Computed values

formula & case & functional & zirconium–nitrogen distance for the bond that the reaction cleaves [angstrom] & Mayer bond order for the zirconium–nitrogen bond that undergoes cleavage in the reaction & hydrogen–iodine distance for the bond that the reaction cleaves [angstrom] & Mayer bond order for the hydrogen–iodine bond that undergoes cleavage in the reaction & Zr–I distance (bond formed in the reaction) [angstrom] & zirconium-iodine bond order from Mayer analysis for the bond that the reaction forms \\
\hline
the product complex of the gas-phase protolysis Zr(N(CH3)2)4 + HI → Zr(N(CH3)2)3I + HN(CH3)2 & singlet & ωB97X-D3(BJ) & 2.52 & 0.27 & 3.22 & 0.00 & 2.80 & 0.92 \\